Computed values

Calculations on substitutional Ni on the Rh site (4-fold site) in tetragonal Mg$_2$Rh$_5$AlB$_2$ [P4/mbm, no. 127] (x_Ni = 10%) with OFR2 yield an average DOS within approximately ±0.4 eV of the Fermi level of 0.286 states/eV per atom.

Calculations on rhombohedral Bi$_2$S$_2$Te [R$\bar{3}$m, no. 166] with r²SCAN+rVV10 yield a m$_h$* (harmonic average over directions) of 0.911 mₑ.

With DFT-r2SCAN, we obtain for monoclinic Fe$_5$Sn [C2/m, no. 12] a minimum distance between any two atoms of 2.441 Å.

With DFT-HSE06, we obtain for the (11-20) surface of LuTeH [P-6m2] (5.8 Å film) a surface energy of 0.85 J/m2.

With DFT-r2SCAN, we obtain for a neutral vacancy on the vanadium sublattice in hexagonal Ta$_4$VN$_5$ [P$\bar{6}$m2, no. 187] (40-atom supercell) an average DOS within approximately ±0.4 eV of the Fermi level of 0.237 states/eV per atom, a spin polarization around the Fermi energy of 34.69 %, a total magnetic moment per cell of 1.707 μ_B and a largest local magnetic moment (spin contribution) of 0.616 μ_B.

With DFT (LDA), we obtain for Ge substituting for Al (site 1 of 2) in Ga2AlAs3 [R3] (1 in 8) (remark: doubtful: it includes the strain energy of another functional's geometry) a substitution energy E$_{sub}$ of 1.66 eV.

With DFT-PBEsol, we obtain for a neutral Li interstitial defect in monoclinic Ca$_5$As$_4$P$_4$ [C2/m, no. 12] (26-atom cell, μ$_i$ = μ$_i$(pure element)) (remark: doubtful) a formation enthalpy of 0.20 eV.

With DFT-r2SCAN, we obtain for a (010)-oriented surface of monoclinic Ag$_2$AuGaF$_6$ [C2/m, no. 12] (12.8 Å thick film) an electron affinity of 4.87 eV.

Calculations on the (010) surface of Si [P21/m] (3.8 Å film, hydrogen-capped) with HLE16 yield a calculated direct band gap of 3.710 eV. Experiment gives bulk Si (Fd-3m) a smallest direct gap of 3.37 eV (0 K, at Gamma point).

With PET-OMat-S (machine-learned potential), we obtain for CuHg2GaSe4 [Fmm2] a volume per atom of 26.4 Å³ per atom.

With DFT-r2SCAN, we obtain for a slab model of the (001) surface of YRuSn$_2$ (approximately 11 Å thick, indexed in the ordered unit cell, with Ga on the outermost Sn sites) an average DOS within approximately ±0.2 eV of the Fermi level of 0.596 states/eV per atom.

With r²SCAN+rVV10, we obtain for tetragonal VPt$_2$Pd [P4/mmm, no. 123] an average DOS within approximately ±0.4 eV of the Fermi level of 0.892 states/eV per atom, a spin polarization around the Fermi energy of 61.15 % and a largest local magnetic moment (spin contribution) of 1.654 μ_B.

With MACE-MPA-0 (machine-learned potential), we obtain for a neutral vacancy on the P sublattice (site 1 of 6) in triclinic In$_7$P$_6$Sb [P1, no. 1] (28-atom cell, μ$_i$ = μ$_i$(pure element)) a formation enthalpy of 1.97 eV.

Calculations on a neutral vacancy on the S sublattice (site 1 of 4) in monoclinic Cd$_3$S$_2$Te [Cm, no. 8] (36-atom cell, μ$_i$ = μ$_i$(pure element)) with r²SCAN+D3(BJ)-ATM+SOC (remark: doubtful: it includes the strain energy of another functional's geometry) yield a formation enthalpy of 3.35 eV.

Calculations on As substituting for Sb (9-fold site) in Pd2Sb [Cc] (1 in 12) with DFT-PBEsol yield a substitution energy E$_{sub}$ of 0.24 eV.

Calculations on substitutional Ga on the Hg site (next to 1 Se and 3 Te) in tetragonal ordered HgSe$_{0.125}$Te$_{0.875}$ [P$\bar{4}$2m, no. 111] (x_Ga = 12.5%) with DFT (LDA) yield a calculated gap between the highest occupied and lowest unoccupied levels of 0.000 eV.

Calculations on a (001)-oriented surface of orthorhombic Ti$_2$Rh [Cmcm, no. 63] (10.9 Å thick film) with r²SCAN+D3(BJ)-ATM (remark: doubtful: it includes the strain energy of another functional's geometry) yield a surface energy of 2.31 J/m2.

With DFT-HSE06, we obtain for substitutional N on the C site (site 2 of 2) in monoclinic Zr$_5$NbC$_6$ [C2/m, no. 12] (1/18 substitution) an average DOS within approximately ±0.4 eV of the Fermi level of 0.174 states/eV per atom.

With SevenNet-0 (machine-learned potential), we obtain for cubic NaCaCoH$_6$ [F$\bar{4}$3m, no. 216] a volume per atom of 10.8 Å³ per atom.

Calculations on a (001)-oriented surface of orthorhombic Nb$_6$WMo$_5$ [Immm, no. 71] (20.3 Å thick film) with DFT-r2SCAN yield an average distance from each atom to its closest neighbor of 2.760 Å, a film thickness (nucleus to nucleus) of 18.12 Å and a minimum distance between any two atoms of 2.727 Å.

Calculations on a (100)-oriented surface of CaCl2-type platinum dioxide (11.2 Å thick film) with DFT-r2SCAN yield an average distance from each atom to its closest neighbor of 1.991 Å, a film thickness (nucleus to nucleus) of 10.87 Å and a minimum distance between any two atoms of 1.970 Å.

With DFT-r2SCAN, we obtain for S substituting for As (next to 1 Al and 3 Ga) in Ga2AlN2As [P3m1] (12.5% S) an a-axis lattice constant of 3.401 Å, a c-axis lattice parameter of 17.10 Å, an average distance from the dopant site to its 4 nearest neighbors of 2.341 Å and a relative change in mean atomic volume of -0.267 %.

With DFT-HSE06, we obtain for a neutral Y-on-Ru antisite in KYRuH6 [F-43m] (72-atom cell) an average outward relaxation of the first-neighbor shell around the defect of 0.209 Å and a greatest distance moved by any host atom of 0.922 Å.

With DFT-PBEsol, we obtain for monoclinic ordered Zn$_{0.25}$Hg$_{0.75}$Se [Cm, no. 8] a bulk modulus K of 52 GPa.